Simulation summary

Formula; Symmetry; Case; experimental value; Method; Remark; Calculated bandgap [eV]
BaAgGe; No. 129; -; -; DFT (r2SCAN); -; 0.00
delta-WN; P-6m2; +2% biaxial strain in the (10-10) plane; -; hybrid DFT (HSE06); -; 0.00
Ba4SeS2Te; Pmmm; +1% uniaxial strain along [001]; -; r2SCAN0+SOC; -; 3.33
W2SSe3; P3m1; -; -; DD-PBE0; -; 1.33
hexagonal Na3Sb; -; at 8 GPa; Na3Sb (α, P63/mmc) at ambient pressure: band gap 1.1 eV; QSGW; -; 2.41
Pb4AsSbBr2; P2/m; -; -; hybrid DFT (HSE06); -; 0.00
ordered Ga0.5Al0.5P0.5Sb0.5; No. 115; -; -; LDA+SOC; doubtful: the gap is so narrow that the bands may be crossed or inverted; 0.11
Ba2Mg2CuAg; No. 74; -; -; HSE12s; -; 0.00
AlBN2; No. 160; +1% biaxial strain in the (0001) plane; -; DFT (LDA); -; 3.11
Li2LaBiTe4; No. 10; on the lattice of Li2YBiTe4; -; DFT (r2SCAN); -; 1.52
Cs2AgYCl6; No. 225; on the lattice of Cs2AgSbCl6; -; hybrid DFT (HSE06); -; 5.39
LaYCu2S4; P-3m1; +0.75% biaxial strain in the (11-20) plane; -; hybrid DFT (HSE06); -; 2.92
Nb6VPt; No. 200; -; -; hybrid DFT (HSE06); -; 0.00
H5NI2; No. 44; -; -; vdW-DF3-opt1; -; 3.42
AgGaGeSe4; I-4; +2.4% uniaxial strain along [100], other dimensions held; unstrained AgGaGeSe4 (tetragonal): band gap 2.27 eV; hybrid DFT (HSE06); -; 2.10
KAgPtF6; No. 149; -; -; DFT (LDA); doubtful: it relaxed to a cell whose proportions differ from the given one's by over 8%; 1.88